Within r2SCAN, Y2ZnS [Cmcm] is found to have an Y 4d partial density of states at the Fermi level per eV per Y atom of 0.88, a Zn 3d partial density of states at the Fermi level per eV per Zn atom of 0.020 and a S 3p partial density of states at the Fermi level per eV per S atom of 0.051.